First-principles data

| crystal | space group | system | theory | remark | result |
|---|---|---|---|---|---|
| amorphous InGaZnO_x (In/Ga/Zn molar ratio 5/1/3) | - | In atom (bonded to 5 O; to 6 O without the defect; 2.17 Å from the defect) at an O vacancy (charge 0; the missing O was bonded to 3 In and 1 Zn; nearest metals Zn at 1.7 Å, In at 2.0 Å, In at 2.2 Å, In at 2.8 Å and Zn at 3.0 Å) | HSE06 on r2SCAN geometries | such values missed their lab check, which had only other elements; a learned potential made the glass; it may ionize in a larger cell | quadrupole coupling C_Q of ¹¹⁵In 146 MHz |
| TiC | Fm-3m | Sb diffusion via vacancies, on C's site, paired with a vacancy of C | RPBE on r2SCAN geometries | the same calculation in r2SCAN missed its lab check | activation energy of diffusion at a fixed vacancy concentration 2.50 eV |
| amorphous oxide of In and Zn in the atomic ratio 5:1 | - | O atom (bonded to 4 In at 2.11 to 2.35 Å), defect-free, quenched sample 3 | LAK on r2SCAN geometries | such values missed their lab check; a learned potential made the glass | quadrupole coupling C_Q of ¹⁷O 2.51 MHz |
| TaN | Fm-3m | free-standing 1.09 nm thick (110) film, 7 atomic layers, 300 K, current along [001] | PBEsol on rescaled r2SCAN geometries | not checked against measurements | ballistic conductance per width 11.1 G₀/nm; ballistic conductance per cross-sectional area 0.797 ×10¹⁵ S/m²; ratio to the bulk's ballistic conductance per area 0.532; ratio to the bulk's conductivity (at the same constant relaxation time) 0.240; share of the ballistic conductance in the majority spin channel 49 % |
| bare Ir(111) | - | band of the C-C stretch of CH bonded to two C and Ru (mixed with the bend of CH bonded to two C and Ru; the lower in wavenumber of 2 such; 5 modes per cell) at the reacting site after the step Ru(EtCp)2 → C14H17Ru* + H* (Ru(EtCp)2 dissociates at a C-H bond of an ethyl's CH3), 1.0 nm² cell | r2SCAN+rVV10 | not checked against measurements; the product may have lower forms | infrared intensity (per cell, field normal to the surface) 0.8 km/mol |
| the reaction AlI3* → AlI2* + I* on Al-terminated θ-CuAl2(001) precovered with 3.8 (Cp) per nm² | - | 1.83 nm² cell | optB88-vdW//rev-vdW-DF2 | the same calculation in rev-vdW-DF2 missed its lab check on clean surfaces' barriers; the search may have missed a lower arrangement of the layer; no saddle, and the path may rise further | energy of the proposed path's top relative to the gas-phase reactant 0.19 eV |
| HfO2 | Pca21 | C substitutional on O, on the O site with 4 Hf neighbours at a mean 2.18 Å, net spin 0 μB at charge +6 and 1 μB at charge +5, in a metastable form at charge +5 | HISS | it has rearranged away from the named sites; one charge is never the lowest (negative U); an unsure charge correction; a lower structure may be missing | mass-weighted displacement ΔQ between the charge states (+6/+5) 3.04 amu^½ Å; largest displacement of an atom between the charge states (+6/+5) 0.28 Å |
| amorphous InGaZnO_x (In/Ga/Zn molar ratio 1/1/2) | - | Zn atom (bonded to 4 O; 3.70 Å from the defect) at an O vacancy (charge +2; the missing O was bonded to 1 In and 2 Ga; nearest metals Ga at 1.8 Å, In at 2.4 Å, Ga at 2.7 Å, Ga at 3.2 Å and In at 3.6 Å) | r2SCAN | such values missed their lab check; a learned potential made the glass | quadrupole coupling C_Q of ⁶⁷Zn -10.8 MHz; field-gradient asymmetry η 0.66 |
| initially bare Ge(100), with buckled dimers (p(2×2)), then modified (added Cl: 1.6 per nm²) | - | recoil ejection of Cl from the surface, kick along the outward normal to the Cl atom, which has 1 Cl-Ge bond to the surface and is outermost, 1.28 nm² cell at 0 K | r2SCAN | Bader's method divides the host's own bonds unreliably | mean Bader charge of the Ge bonded to it (before the kick) 0.46 e |
| C-doped AlN (P63mc, 2.78% of Al sites substituted, 1.3×10²¹ cm⁻³) | - | periodic array of neutral dopants, at the undoped r2SCAN lattice, site symmetry m, no spin-orbit coupling | r2SCAN | not checked against measurements | shift on doping of the lowest level into which the valence band edge splits (majority spin) -0.429 eV; spectral weight of the lowest level into which the valence band edge splits (majority spin) 9 %; shift on doping of the second-lowest level into which the valence band edge splits (majority spin) 0.035 eV; spectral weight of the second-lowest level into which the valence band edge splits (majority spin) 82 % |
| substitutional bismuth on an tantalum site in a-Ta75Si25 | - | mean over sites | r2SCAN | a learned potential made the glass | Bader charge of Bi -0.57 e; Bader volume of Bi 22.3 Å³; magnetic moment of Bi 0 μB; distance from Bi to its nearest atom 2.67 Å |
| reaction Hf(NH2)CpCl* → Hf(NH2)Cl* + (Cp)* on Hf/N-terminated HfN(100) | - | - | rev-vdW-DF2 | a much lower path may exist | Hf-C distance in the transition state (breaking bond) 2.65 Å; magnitude of the transition state's imaginary frequency (rigid slab) 46 cm-1; net Bader charge on the adsorbate in the transition state -0.68 e; zero-point correction to the forward barrier -0.06 eV |